Calculated properties

| crystal | case | theory | remark | formation plus migration energy for long-range diffusion, from the lowest-energy site, charge state +1 [eV] |
|---|---|---|---|---|
| interstitial H in amorphous In-Ga oxide (In:Ga = 1:1) | 180-atom sample no. 1, Fermi level at the conduction band minimum, against ½H2 | DD-PBE0 | a learned potential made the glass; the activation energy is too high, to judge by measurements | 0.53 |
| extra H atom placed interstitially in amorphous In-Ga-Sn-Zn oxide with In:Ga:Sn:Zn = 2:1:1:2 | 145-atom sample no. 4, Fermi level at the conduction band minimum, against ½H2 | r²SCAN | a learned potential made the glass; the activation energy is too high, to judge by measurements on In-Ga-Zn oxides | -0.18 |